Computed values

1. Y4TiN4 (space group R-3m), neutral N vacancy: DFT (r2SCAN) change in total supercell magnetisation on introducing a vacancy 0.00 μB
2. Mn-Fe-Pd-Cd compound MnFePd5Cd (space group P4/mmm, No. 123), neutral v_{Fe} defect: DFT (r2SCAN) change in total supercell magnetisation on introducing a vacancy 4.51 μB
3. Sc8ZrN6 (scandium zirconium nitride) (space group R-3, No. 148), neutral v_{N} defect: DFT (r2SCAN) change in total supercell magnetisation on introducing a vacancy 0.00 μB
4. GaZr4N3 (gallium zirconium nitride) (space group P6_3/mmc, No. 194), neutral v_{N} defect: DFT (r2SCAN) change in total supercell magnetisation on introducing a vacancy 0.00 μB
5. Sr3GaN3 (strontium gallium nitride) (space group P6_3/m, No. 176), neutral v_{N} defect: DFT (r2SCAN) (remark: unsure) change in total supercell magnetisation on introducing a vacancy 0.00 μB
6. Ta2W3N6 (tantalum tungsten nitride) (space group P6_3/mcm, No. 193), neutral v_{N} defect: DFT (r2SCAN) change in total supercell magnetisation on introducing a vacancy 0.65 μB
7. Ca2HgZnS4 (space group I-42m), neutral Zn vacancy: DFT (r2SCAN) change in total supercell magnetisation on introducing a vacancy 0.00 μB
8. Zn4TeSe3 (space group I-42m, No. 121), neutral v_{Se} defect: r²SCAN+rVV10 change in total supercell magnetisation on introducing a vacancy 0.00 μB
9. TiVSiC (space group P-6m2, No. 187), neutral Va_{Si} defect: DFT (r2SCAN) change in total supercell magnetisation on introducing a vacancy 0.00 μB
10. Zr2GeN (space group P6_3/mmc, No. 194), neutral v_{N} defect: DFT (r2SCAN) change in total supercell magnetisation on introducing a vacancy 0.00 μB
11. hibonite (calcium hexaaluminate), neutral v_{Al} defect: DFT (r2SCAN) change in total supercell magnetisation on introducing a vacancy 2.78 μB
12. SrHf4N6 (space group Cmcm), neutral N vacancy: DFT (r2SCAN) change in total supercell magnetisation on introducing a vacancy 0.00 μB
13. α-GeTe (space group R3m), neutral Ge vacancy: r²SCAN+rVV10 change in total supercell magnetisation on introducing a vacancy 0.00 μB
14. PdIn6Sn2 (space group Amm2), neutral In vacancy: DFT (r2SCAN) change in total supercell magnetisation on introducing a vacancy 0.00 μB
15. Sn3S4 (tin sulfide) (space group C2/m, No. 12), neutral v_{S} defect: HSE06+D3 change in total supercell magnetisation on introducing a vacancy 0.00 μB
16. trirutile-type magnesium tantalate, neutral v_{O} defect: DFT (r2SCAN) change in total supercell magnetisation on introducing a vacancy 0.00 μB